Computed values

crystal & space group & case & method & remark & midgap formation energy [eV] \\
\hline
ordered CaZr0.5Ti0.5SiO5 & P-1, no. 2 & Nb_Zr defect, in the growth that favours it most & r²SCAN with HSE06 band edges & further charges may be stable & -1.42 \\
Na4MgTeO6 & C2 & Ca on Na's site, site 2a at 0 0.32 0, in the growth that favours it most & r²SCAN with HSE06 band edges & further charges may be stable & -0.23 \\
LiNbO3-type magnesium titanate & - & Mg_Ti defect, in the growth that favours it most & r²SCAN with HSE06 band edges & - & 1.15 \\
monoclinic Dy2O3 & C2/m & Y on Dy's site, site 4i at 0.47 0 0.19, in the growth that favours it most & r²SCAN with HSE06 band edges & further charges may be stable & 0.01 \\
GaNbO4 (gallium niobate) & C2/m, no. 12 & Nb_Ga defect, in the growth that favours it most & r²SCAN with HSE06 band edges & further charges may be stable & -1.98 \\
SrMgP3O2N5 & P21/c & N on O's site, site 4e at 0.21 0.09 0.13, in the growth that favours it most & r²SCAN with HSE06 band edges & - & 0.34 \\
Mg2ZnP2 & P3m1, no. 156 & Mg_i defect, in the growth that favours it most & r²SCAN with HSE06 band edges & further charges may be stable & 2.10 \\
foordite (tin niobate) & - & F_O defect, site 8f at 0.14 0.46 0.93, in the growth that favours it most & r²SCAN with HSE06 band edges & further charges may be stable & -0.12 \\
ε-Ag2V4O11 & C2/m & interstitial V, in equilibrium with the phases into which the crystal would decompose & r²SCAN with HSE06 band edges & further charges may be stable & -0.95 \\
Pb3GeO5 & P21 & Al on Ge's site, in the growth that favours it most & r²SCAN with HSE06 band edges & further charges may be stable & 0.40 \\
α-PbO2-type germanium dioxide & Pbcn, no. 60 & Sb_Ge defect, in the growth that favours it most & r²SCAN with HSE06 band edges & further charges may be stable & -0.28 \\
Ca(SCN)2 (calcium thiocyanate) & C2/c, no. 15 & Eu_Ca defect, in equilibrium with the phases into which the crystal would decompose & r²SCAN with HSE06 band edges & - & 0.07 \\
Ta9VO25 & I-4, no. 82 & Mo_V defect, in the growth that favours it most & r²SCAN with HSE06 band edges & further charges may be stable & -1.14 \\
Ca2HfO4 & Pbam, no. 55 & Hf_Ca defect, in the growth that favours it most & r²SCAN with HSE06 band edges & further charges may be stable & -2.07 \\
chromatite (calcium chromate) & - & Ca_i defect, in the growth that favours it most & r²SCAN with HSE06 band edges & further charges may be stable & 0.14 \\
Zn2AlO2N & Cmc2_1, no. 36 & N_O defect, in equilibrium with the phases into which the crystal would decompose & r²SCAN with HSE06 band edges & - & 1.38 \\